Computed values

Q: What does SCAN give for Mo3Cr2 (P4/mmm) (remark: doubtful: it includes the strain energy of another functional's geometry)?
A: The ΔE_f is 0.1 eV atom⁻¹.

Task: estimate the PET-OMAD-S (machine-learned potential) result for PbAu₃Mg₄ (R3̄m, no. 166).
Answer: G_VRH 15.99 GPa, Young's modulus E in the Hill approximation 44.41 GPa, C11 107.8 GPa, C12 55.98 GPa, C13 50.05 GPa and C33 80.09 GPa